DFT results

Task: estimate the harmonic transition-state theory on RPBE//rev-vdW-DF2 result for the reaction IrCp(CO)2* → IrCp(CO)* + CO* on Ir(111) precovered with 1.2 (Cp) per nm² (1.61 nm² cell) (remark: may be too fast, as any rise to the separated fragments isn't counted).
Answer: common logarithm of the reaction probability per surface collision from the gas phase at 300 °C, layer blocking not included -0.6

Q: What does r²SCAN give for an arsenic substitutional on oxygen (AsO) in monoclinic HfO₂ (threefold O site, charge +1, As relaxed off the site, like an interstitial beside a vacancy)?
A: The closest As···O contact distance among O atoms adjacent to As or to its site before relaxation is 1.99 Å, the longitudinal spring constant between arsenic and its nearest oxygen atom among the neighbors of its relaxed and initial positions is 5.8 eV/Å², the arsenic–oxygen separation (2nd closest O atom neighbouring As or its initial position) is 2.47 Å, the k_stretch(As–O) for the 2nd nearest O neighbouring As or its starting site is 0.6 eV/Å², the closest As···Hf contact distance among Hf atoms adjacent to As or to its site before relaxation is 2.49 Å and the longitudinal spring constant between arsenic and its nearest hafnium atom among the neighbors of its relaxed and initial positions is 12.2 eV/Å².

Q: What does r2SCAN+rVV10 give for a surface Ge atom (bonded to 3 Ge, and to I of the adsorbate; 0.6 Å below the adsorbate-free surface's top heavy atom; one of 3 alike) beside intact adsorbed HfI4 on bare Ge(100) in the p(2×2) buckled-dimer reconstruction (coverage 0.78 per nm²)?
A: The length of the shortest germanium–germanium bond is 2.46 Å, the longest Ge–Ge bond is 2.57 Å and the distance from surface Ge to the bonded I atom of the adsorbate is 2.92 Å.

Task: estimate the rev-vdW-DF2//r2SCAN+rVV10 result for the reaction AsCl3(g) → AsCl2* + Cl* (dissociative adsorption) at neighbouring atoms of two dimers in one row (bare Si and bare Si) on Si(001)-(2×1) with all other surface sites capped by H (2.36 nm² cell) (remark: not checked against measurements).
Answer: adsorption energy before reaction (negative if bound) -1.03 eV and reaction energy ΔE, separated reactants → product -3.29 eV